1. unmodified ZrO2(001) in the monoclinic phase, ordered monolayer of the alcohol C8H18O (R-OH → RO* + H*, R = octyl, H* on a surface anion), 2.48 molecules per nm², 2 per cell: rev-vdW-DF2 (remark: not checked against measurements; the surface may rebuild to a lower form) reaction energy per molecule (from the uncoated surface and the gas, negative if favourable) -2.53 eV, reaction energy per area (from the uncoated surface and the gas, negative if favourable) -6.3 eV/nm²
2. a 3-atom Zn cluster on bare GaN(10-10), lowest flat-lying form: r²SCAN+rVV10 (remark: the flat form isn't level) shortest Zn-Zn distance within the cluster 2.46 Å, shortest distance to a surface N atom 1.96 Å, net Bader charge on the cluster 0.80 e, net Hirshfeld spin moment on the cluster 0.0 μB, adhesion energy against the free cluster frozen in this shape (positive if bound) 3.64 eV
3. Q³ α-cristobalite SiO2(101) surface (4.9 SiOH nm⁻²), band of the bend of OH bonded to Si (mixed with the Si-O stretch of OH bonded to Si; motion of the slab's own bonds; 3 modes per cell) at the reacting site before the step O-HfBr3* + H2O → O-HfBr2(OH)* + HBr (earlier: HfBr4 binds at O-H and loses Br as HBr), 1.6 nm² cell: r²SCAN+rVV10 (remark: less sure, as it couples to atoms that were held) share of the named motion in the band 56 %
4. XeF2 adsorbate on the clean (110) surface of tantalum, coverage 0.81 per nm², reacted: split into Xe (unbound) and 2 × F (on Ta), 2 Xe-F bonds opened: rev-vdW-DF2 shortest bond from adsorbate F to surface Ta 2.21 Å